Simulation summary

formula & case & method & remark & result \\
\hline
alpha-cristobalite SiO$_2$ (101) surface, single silanol coverage 4.9 /nm² & reaction O-Hf(C5H5)(NMe2)2* + H2O2 → O-Hf(C5H5)(NMe2)(OOH)* + HNMe2 (co-reactant's ligand exchange; following O-H* + HfCp(NMe2)3 → O-Hf(C5H5)(NMe2)2* + HNMe2; the grafted Hf is bonded to one O of the surface), A = 1.63 nm² per surface cell & r²SCAN+rVV10 & - & ν$_i$(TS), lower bound 111 cm^-1 \\
Si(100)(2×1) with two Cl atoms per dimer (one on each Si) & etch step Cl2(g) → Cl (on the site's neighbour Si) + Cl (on the site's own Si), with the surface's Si-Si parted (the first reaction of Cl2 near the Si-O back bond of (*O)(*Si)(*SiCl)SiCl; O inserted in one of its back bonds), simulation cell of 1.18 nm² & r²SCAN+rVV10 & so low a frequency is only rough & lower bound on the wavenumber of the unstable (imaginary) mode at the TS 101 cm^-1 \\
a-Si$_3$N$_4$ with 4.3 NH$_2$/nm² and 4.3 NH/nm² & etch step (*N)3Si(NH2) + HF(g) + HF(g) → (*N)3SiF + HF(g) + NH3(g) (HF replacing NH2, with a second HF as the proton's relay), Si site with initial Si-N bond lengths of 1.72, 1.75, 1.77 and 1.77 Å, cleavage of the 1.72 Å bond, 1.16 nm² surface cell & r²SCAN+rVV10 & one patch of a glass that a learned potential made; one site of one small amorphous model; the saddle covers only a later part of the step; the surface is metastable, as it has a lower form; so low a frequency is only rough & lower bound on the wavenumber of the unstable (imaginary) mode at the TS 187 cm^-1 \\
Ge(110) with a single hydrogen atom chemisorbed on each first-layer germanium atom & etch step (*Ge)(*GeH)2GeF + HF(g) + H2O(g) → (*Ge)(*GeH)GeF2 + *GeH2 + H2O(g) (HF breaking the Ge-Ge chain bond, with H2O as the proton's relay), simulation cell of 1.36 nm² & r²SCAN+rVV10 & - & lower bound on the wavenumber of the unstable (imaginary) mode at the TS 731 cm^-1 \\
(100) surface of Si$_{0.5}$Ge$_{0.5}$ in the 2×1 reconstruction with one H at each end of every dimer & etch step (*Si)2(*SiH)Ge(OH) + H2O(g) + H2O(g) → (*Si)(*SiH)Ge(OH)2 + *SiH + H2O(g) (H2O breaking the Ge-Si back bond, with a second H2O as the proton's relay), Ge site, starting coordination 1 O (1.81 Å) + 3 Si (2.40, 2.41, 2.46 Å), rupture of the 2.41 Å bond, lateral cell area 1.22 nm² & r²SCAN+rVV10 & one random arrangement of the alloy & lower bound on the wavenumber of the unstable (imaginary) mode at the TS 1039 cm^-1 \\